Calculated properties

## gaseous GeMe2(vinyl), name: dimethyl(vinyl)germanium
binary-encounter-Bethe (BEB) theory on G0W0 levels//ωB97X-D3(BJ) results
remark: not checked against measurements
total electron-impact ionization cross section Q_ion(8 eV): 0.122 Å²
total electron-impact ionization cross section Q_ion(10 eV): 0.494 Å²
total electron-impact ionization cross section Q_ion(12 eV): 1.35 Å²
total electron-impact ionization cross section Q_ion(15 eV): 3.11 Å²
total electron-impact ionization cross section Q_ion(20 eV): 6.84 Å²
total electron-impact ionization cross section Q_ion(30 eV): 11.9 Å²

## gaseous Mn(allyl), name: (allyl)manganese
binary-encounter-Bethe (BEB) theory on G0W0 levels//ωB97X-D3(BJ) results
remark: not checked against measurements
total electron-impact ionization cross section Q_ion(8 eV): 0.279 Å²
total electron-impact ionization cross section Q_ion(10 eV): 1.14 Å²
total electron-impact ionization cross section Q_ion(12 eV): 1.90 Å²
total electron-impact ionization cross section Q_ion(15 eV): 3.35 Å²
total electron-impact ionization cross section Q_ion(20 eV): 5.86 Å²
total electron-impact ionization cross section Q_ion(30 eV): 9.30 Å²

## gaseous Ir(MeCp)(C2H4), name: (ethylene)(methylcyclopentadienyl)iridium
binary-encounter-Bethe (BEB) theory on G0W0 levels//ωB97X-D3(BJ) results
remark: not checked against measurements
total electron-impact ionization cross section Q_ion(8 eV): 0.323 Å²
total electron-impact ionization cross section Q_ion(10 eV): 1.84 Å²
total electron-impact ionization cross section Q_ion(12 eV): 3.84 Å²
total electron-impact ionization cross section Q_ion(15 eV): 7.31 Å²
total electron-impact ionization cross section Q_ion(20 eV): 13.6 Å²
total electron-impact ionization cross section Q_ion(30 eV): 22.3 Å²

## gaseous Cu(nacnac)(OH2), name: aqua(N,N'-dimethyl-2,4-pentanediiminato)copper
binary-encounter-Bethe (BEB) theory on Hartree-Fock orbitals with an ωB97M-V threshold results
remark: not checked against measurements
total electron-impact ionization cross section Q_ion(8 eV): 0.613 Å²
total electron-impact ionization cross section Q_ion(10 eV): 1.36 Å²
total electron-impact ionization cross section Q_ion(12 eV): 2.26 Å²
total electron-impact ionization cross section Q_ion(15 eV): 4.13 Å²
total electron-impact ionization cross section Q_ion(20 eV): 9.03 Å²
total electron-impact ionization cross section Q_ion(30 eV): 16.9 Å²

## gaseous Mo(PH3), name: (phosphine)molybdenum
binary-encounter-Bethe (BEB) theory on G0W0 levels//ωB97X-D3(BJ) results
remark: not checked against measurements; a species has a lower, rearranged form
total electron-impact ionization cross section Q_ion(8 eV): 1.12 Å²
total electron-impact ionization cross section Q_ion(10 eV): 2.72 Å²
total electron-impact ionization cross section Q_ion(12 eV): 4.09 Å²
total electron-impact ionization cross section Q_ion(15 eV): 6.00 Å²
total electron-impact ionization cross section Q_ion(20 eV): 8.75 Å²
total electron-impact ionization cross section Q_ion(30 eV): 11.7 Å²

## gaseous Ta(OEt)2, name: diethoxotantalum
binary-encounter-Bethe (BEB) theory on G0W0 levels//ωB97X-D3(BJ) results
remark: not checked against measurements; a ground state's spin is unsure
total electron-impact ionization cross section Q_ion(8 eV): 0.701 Å²
total electron-impact ionization cross section Q_ion(10 eV): 1.84 Å²
total electron-impact ionization cross section Q_ion(12 eV): 3.05 Å²
total electron-impact ionization cross section Q_ion(15 eV): 5.40 Å²
total electron-impact ionization cross section Q_ion(20 eV): 9.93 Å²
total electron-impact ionization cross section Q_ion(30 eV): 16.1 Å²

## gaseous aniline
binary-encounter-Bethe (BEB) theory on G0W0 levels//ωB97X-D3(BJ) results
remark: not checked against measurements
total electron-impact ionization cross section Q_ion(8 eV): 0.00519 Å²
total electron-impact ionization cross section Q_ion(10 eV): 0.568 Å²
total electron-impact ionization cross section Q_ion(12 eV): 1.39 Å²
total electron-impact ionization cross section Q_ion(15 eV): 3.20 Å²
total electron-impact ionization cross section Q_ion(20 eV): 6.71 Å²
total electron-impact ionization cross section Q_ion(30 eV): 12.0 Å²

## gaseous YCl, name: yttrium monochloride
binary-encounter-Bethe (BEB) theory on G0W0 levels//ωB97X-D3(BJ) results
remark: not checked against measurements
total electron-impact ionization cross section Q_ion(8 eV): 1.05 Å²
total electron-impact ionization cross section Q_ion(10 eV): 2.27 Å²
total electron-impact ionization cross section Q_ion(12 eV): 3.25 Å²
total electron-impact ionization cross section Q_ion(15 eV): 5.06 Å²
total electron-impact ionization cross section Q_ion(20 eV): 7.15 Å²
total electron-impact ionization cross section Q_ion(30 eV): 9.08 Å²

## gaseous La(NEtMe)2(OH), name: bis(ethylmethylamido)(hydroxo)lanthanum
binary-encounter-Bethe (BEB) theory on Hartree-Fock orbitals with an ωB97M-V threshold results
remark: not checked against measurements
total electron-impact ionization cross section Q_ion(8 eV): 0.232 Å²
total electron-impact ionization cross section Q_ion(10 eV): 1.03 Å²
total electron-impact ionization cross section Q_ion(12 eV): 2.05 Å²
total electron-impact ionization cross section Q_ion(15 eV): 4.60 Å²
total electron-impact ionization cross section Q_ion(20 eV): 10.4 Å²
total electron-impact ionization cross section Q_ion(30 eV): 19.0 Å²

## gaseous Sn(SH), name: (sulfanyl)tin
binary-encounter-Bethe (BEB) theory on G0W0 levels//ωB97X-D3(BJ) results
remark: not checked against measurements
total electron-impact ionization cross section Q_ion(8 eV): 0.262 Å²
total electron-impact ionization cross section Q_ion(10 eV): 0.861 Å²
total electron-impact ionization cross section Q_ion(12 eV): 2.09 Å²
total electron-impact ionization cross section Q_ion(15 eV): 3.80 Å²
total electron-impact ionization cross section Q_ion(20 eV): 6.19 Å²
total electron-impact ionization cross section Q_ion(30 eV): 8.65 Å²

## gaseous IrCp(CO)(N2), name: carbonyl(cyclopentadienyl)(dinitrogen)iridium
binary-encounter-Bethe (BEB) theory on G0W0 levels//ωB97X-D3(BJ) results
remark: not checked against measurements
total electron-impact ionization cross section Q_ion(8 eV): 0.223 Å²
total electron-impact ionization cross section Q_ion(10 eV): 1.19 Å²
total electron-impact ionization cross section Q_ion(12 eV): 2.71 Å²
total electron-impact ionization cross section Q_ion(15 eV): 5.11 Å²
total electron-impact ionization cross section Q_ion(20 eV): 10.1 Å²
total electron-impact ionization cross section Q_ion(30 eV): 17.6 Å²

## gaseous TeMe(NEt2), name: (diethylamido)(methyl)tellurium
binary-encounter-Bethe (BEB) theory on G0W0 levels//ωB97X-D3(BJ) results
remark: not checked against measurements
total electron-impact ionization cross section Q_ion(8 eV): 0.124 Å²
total electron-impact ionization cross section Q_ion(10 eV): 1.12 Å²
total electron-impact ionization cross section Q_ion(12 eV): 2.34 Å²
total electron-impact ionization cross section Q_ion(15 eV): 5.05 Å²
total electron-impact ionization cross section Q_ion(20 eV): 10.4 Å²
total electron-impact ionization cross section Q_ion(30 eV): 17.6 Å²

## gaseous Nb(NtBu)Br, name: bromo(tert-butylimido)niobium
binary-encounter-Bethe (BEB) theory on Hartree-Fock orbitals with an ωB97M-V threshold results
remark: not checked against measurements
total electron-impact ionization cross section Q_ion(8 eV): 0.152 Å²
total electron-impact ionization cross section Q_ion(10 eV): 0.710 Å²

## gaseous Rh(hfac)(cod), name: (1,5-cyclooctadiene)(hexafluoroacetylacetonato)rhodium
binary-encounter-Bethe (BEB) theory on G0W0 levels//ωB97X-D3(BJ) results
remark: not checked against measurements
total electron-impact ionization cross section Q_ion(8 eV): 0.0168 Å²
total electron-impact ionization cross section Q_ion(10 eV): 0.728 Å²
total electron-impact ionization cross section Q_ion(12 eV): 2.40 Å²
total electron-impact ionization cross section Q_ion(15 eV): 6.07 Å²
total electron-impact ionization cross section Q_ion(20 eV): 14.4 Å²
total electron-impact ionization cross section Q_ion(30 eV): 28.4 Å²

## gaseous InMe2(NMe3), name: dimethyl(trimethylamine)indium
binary-encounter-Bethe (BEB) theory on G0W0 levels//ωB97X-D3(BJ) results
remark: not checked against measurements
total electron-impact ionization cross section Q_ion(8 eV): 0.551 Å²
total electron-impact ionization cross section Q_ion(10 eV): 1.34 Å²
total electron-impact ionization cross section Q_ion(12 eV): 2.35 Å²
total electron-impact ionization cross section Q_ion(15 eV): 4.67 Å²
total electron-impact ionization cross section Q_ion(20 eV): 9.58 Å²
total electron-impact ionization cross section Q_ion(30 eV): 16.8 Å²

## gaseous Ni(CO)2(PH3), name: dicarbonyl(phosphine)nickel
binary-encounter-Bethe (BEB) theory on Hartree-Fock orbitals with an ωB97M-V threshold results
remark: not checked against measurements; its ionization threshold is unsure
total electron-impact ionization cross section Q_ion(8 eV): 0.0275 Å²
total electron-impact ionization cross section Q_ion(10 eV): 0.257 Å²
total electron-impact ionization cross section Q_ion(12 eV): 0.623 Å²
total electron-impact ionization cross section Q_ion(15 eV): 1.32 Å²

## gaseous GaMe(SH), name: methyl(sulfanyl)gallium
binary-encounter-Bethe (BEB) theory on G0W0 levels//ωB97X-D3(BJ) results
remark: not checked against measurements
total electron-impact ionization cross section Q_ion(8 eV): 0.0352 Å²
total electron-impact ionization cross section Q_ion(10 eV): 0.365 Å²
total electron-impact ionization cross section Q_ion(12 eV): 1.20 Å²
total electron-impact ionization cross section Q_ion(15 eV): 2.67 Å²
total electron-impact ionization cross section Q_ion(20 eV): 5.32 Å²
total electron-impact ionization cross section Q_ion(30 eV): 8.58 Å²